Simulation summary

KScHf2O6 [No. 38], at a pressure of 10 GPa by AM05 (remark: doubtful) => me* 2.47 m_e
Hf2ZrSe6, nanosheet, strained +1.5% along both in-plane axes by PBE => me* 0.35 m_e
SiO2 [P6222], +1.5% uniaxial strain along [1-100], other dimensions held by PBEsol => me* 0.52 m_e; vs observed: SiO2 (amorphous): electron mass = 0.5 m_e (film, tunnelling effective mass, thermally grown thin oxide, Fowler-Nordheim tunnelling)
Au2BiAsO8 [C2], +3% uniaxial strain along [100], other dimensions held by PW91 => me* 1.48 m_e
HfZrO4 [No. 88], +1.6% [001] uniaxial strain by optB88-vdW => me* 0.89 m_e
Sc2GaAlO6 [Cm], on the lattice of In2GaAlO6 by r2SCAN => me* 0.46 m_e
K2SnGeCl6 [No. 6], biaxially strained by +1.5% in the (100) plane by PBEsol => me* 1.49 m_e
GeSi3C3Sn [No. 5], biaxially strained by +1.5% in the (001) plane by optB88-vdW (remark: doubtful) => me* 0.25 m_e